Computed values

(110)-oriented rutile TiO2 with a bare surface, ligand transfer O* + MoF6 → O-MoF5* + F*, which hands F to a top Ti atom (originally bonded to 5 O), 1.15 nm^2 surface supercell
functional: RPBE//r2SCAN+rVV10
remark: not checked against measurements; its electronic state is in doubt; sensitive to the slab's thickness
reactant adsorption energy before reaction (negative means binding): 0.34 eV

(0001) surface of β-Si3N4 covered with NH2 (6.0 nm⁻²) and NH (6.0 nm⁻²), reaction N-H* + SiHMe(OEt)2 → N-SiHMe(OEt)* + EtOH (first ligand exchange), slab area 1.50 nm² per cell
functional: rev-vdW-DF2//r2SCAN+rVV10
remark: not checked against measurements
E_ads before reaction (negative = bound): -0.66 eV
energy of the separated products relative to the separated reactants: 0.09 eV
net energy change from isolated reactants to isolated products at the most favorable site examined: 0.01 eV
net energy change for adsorption plus surface reaction, starting from separated reactants and excluding product desorption: -0.05 eV
gaseous product desorption energy: 0.14 eV